[r²SCAN] BaNiSi (Pnma), (001) slab, non-spin-polarized: surface formation energy = 0.60 J m⁻²